1. Pd1 Sb3 Zr2(001) in P-4m2: r2SCAN surface energy 0.8 J/m2